Computed values

amorphous In-Ga-Zn oxide (In:Ga:Zn = 5:1:6), In atom (bonded to 4 O; to 5 O without the defect; 2.47 Å from the defect) at an O vacancy (charge +2; the missing O was bonded to 2 In and 2 Zn; nearest metals In at 2.5 Å, Zn at 2.6 Å, Zn at 2.6 Å, Zn at 2.6 Å and In at 2.7 Å)
functional: r2SCAN
remark: not checked against measurements; a learned potential made the glass; without the cell's charged background, about 0.2 eV higher per unit of positive charge; with the core hole its sign may differ
initial-state In 1s binding-energy shift (relative to its element's mean in the defect-free film): 0.97 eV
initial-state In 1s binding-energy shift (relative to the same atom without the defect): 0.68 eV

(2×1)-reconstructed Si(100) surface with each dimer capped by one OH and one H and all OH on the same side of the row, band of the rock of CH2 bonded to C and N (mixed with the rock of CH3 bonded to C; the lower in wavenumber of 2 such; 3 modes per cell) at the reacting site after the step O-H* + Hf(NEtMe)4 → O-Hf(NEtMe)3* + HNEtMe, lateral cell size 1.2 nm²
functional: r2SCAN+rVV10
remark: the product may have lower forms
share of the named motion in the band: 45 %

Ag1 In1 Li2 [F-43m, No. 216]
functional: RPBE + Boltzmann transport
remark: the same calculation in r2SCAN missed its lab check
electron mean free path at 295 K, as ρλ over the phonon-limited resistivity: 10.6 nm
current-weighted electron mean free path at 295 K: 11.0 nm

silanol-terminated SiO2(101) in the α-cristobalite structure, αOH = 4.9 OH/nm² (single silanols only), reaction O-SiMe3* + SiCl4 → O-SiCl3* + SiMe3Cl (inhibitor's displacement; following O-H* + SiMe3(NMe2) → O-SiMe3* + HNMe2; the grafted Si is bonded to one O of the surface), 1.63 nm² slab cell
functional: r2SCAN+rVV10
remark: not checked against measurements
activation barrier (from the adsorbed state): 2.81 eV
transition-state energy (relative to the separated reactants): 2.35 eV
reverse barrier (from the adsorbed products): 2.98 eV
overall barrier (largest rise from any state to a later one, desorption included): 2.81 eV

C in bcc W (at the Σ7 (321)[-111] STGB), solute in interstitial positions, 1.06 per nm² of boundary area
functional: r2SCAN
shortest C-W distance: 2.09 Å
Bader charge of the C solute: -1.52 e
expansion normal to the boundary, relative to the clean one: 0.04 Å

aqueous cleavage of the B-O bond of B(OH)2-OSi(OH)3 (a cluster model of borosilicate glass) by water (helped by acetic acid), 3 additional explicit water molecules, 1 M etchant, associative mechanism
functional: ωB97M-V/C-PCM//B3LYP-D4
remark: this method missed its lab check; the change with temperature is unreliable
log10 of the Eyring rate per bond in s⁻¹ (80 °C, 1 mol/L of etchant): 3.8

copper cluster (n = 6) on a bare TaC(100) substrate, most stable three-dimensional or standing geometry
functional: r2SCAN+rVV10
shortest Cu-Cu distance within the cluster: 2.35 Å
shortest distance to a surface C atom: 1.92 Å
net Bader charge on the cluster: -0.30 e
net Hirshfeld spin moment on the cluster: 0.0 μB
adhesion energy against the free cluster frozen in this shape (positive if bound): 8.66 eV

F at the Rh(111)/TiN(111) coincidence interface with N-terminated TiN, 1.00 nm² of interface per solute atom, surface cell ratio 16:13, relative rotation 13.9°, residual TiN strain -0.4% / -0.4%
functional: RPBE
remark: the same calculation in r2SCAN missed its lab check; an idealized interface, with no sites tried inside the TiN; a lower, rearranged form isn't counted
Rice-Wang change in the work of separation per solute atom (negative if embrittling) (solute on the TiN fracture surface): -3.40 eV

gaseous RhBr3⁻, quartet, anion of: rhodium tribromide
functional: ωB97X-D3(BJ)
remark: a ground state's spin is unsure
Rh-Br distance (center to ligand): 2.464 Å
Br-Rh-Br angle: 120 degrees

amorphous Si3N4 surface with 4.3 NH2 nm⁻² and 4.3 NH nm⁻², N,N-dimethylaniline adsorbed, lateral cell area: 1.16 nm²
functional: transition-state theory on HSE06-D3(BJ)//r2SCAN+rVV10
remark: not checked against measurements; one patch of a glass that a learned potential made; the reference surface relaxed to a lower form; the slab has a lower form
Arrhenius activation energy of molecular desorption (250 °C): 0.78 eV
log10 of the rate constant of molecular desorption in s⁻¹ (150 °C): 8.1
log10 of the rate constant of molecular desorption in s⁻¹ (250 °C): 9.9
log10 of the rate constant of molecular desorption in s⁻¹ (350 °C): 11.1
log10 of the rate constant of molecular desorption in s⁻¹ (450 °C): 12.0

Cu2O(100) with bridging OH at an areal density of 5.6/nm², standing in for copper's native oxide, reaction C2H3O2* + H2O → AcOH + OH* at a full inhibitor layer of acetic acid (bound by AcOH + OH* → C2H3O2* + H2O; 5.6 per nm²), lateral cell area: 1.43 nm²
functional: optB88-vdW//r2SCAN+rVV10
remark: r2SCAN+rVV10 missed its lab check on layers' densities and losses; the reference surface relaxed to a lower form; the top comes before the co-reactant splits
activation barrier (from the adsorbed state): 0.85 eV
transition-state energy (relative to the separated reactants): 0.47 eV

gas-phase dissociation Ta(iPr)Cl4⁻ → TaCl4 + iPr⁻
functional: ωB97M-V//ωB97X-D3(BJ)
remark: not checked against measurements
dissociation energy at 0 K: 4.60 eV